First-principles data

At the DFT-HSE06 level, monoclinic ordered CsAuZnTe0.5Se1.5 (space group Cm) shows a crystal density of 6.058 g cm⁻³, an average distance from each atom to its closest neighbor of 2.723 Å, a unit-cell edge length a of 14.23 Å, a unit-cell parameter b of 6.506 Å, a unit cell dimension c of 6.846 Å and an interaxial angle β in the conventional cell of 92.01 °. According to LDA+SOC, cubic Pt3Rh (space group Pm-3m) (in the Mn3Rh lattice) has a DOS within ~0.2 eV of E_F of 1.096 states/eV per atom. According to DFT-PBEsol, cubic Pb2AlTaO6 (space group Fm-3m) has a bulk modulus of 189 GPa. At the DFT-PBEsol level, trigonal TiTaCN (space group P31m) (in the VTaCN lattice) shows a DOS within ~0.4 eV of E_F of 0.423 states/eV per atom. According to DFT-r2SCAN, orthorhombic ordered In0.2Al0.8Sb0.2As0.8 (space group Imm2) has a minimum optical phonon frequency ω_min at the Γ point (imaginary modes negative) of 54.59 1/cm, a one-third of the trace of the high-frequency dielectric tensor of 9.336 and a direction-averaged n(0) of 3.055. According to DFT-r2SCAN, InTe (space group Fm-3m) (-3% uniaxial strain along [111]) has a minimum optical phonon frequency ω_min at the Γ point (imaginary modes negative) of 82.45 1/cm. At the DFT-r2SCAN level, tetragonal ordered NaLiS0.5Se0.5 (space group P4mm) shows a calculated energy gap of 3.5 eV. At the DFT-PBEsol level, trigonal LaMnSbO6 (space group P312) (-1% biaxial strain parallel to (10-10)) shows a volume per atom of 13 Å^3/atom.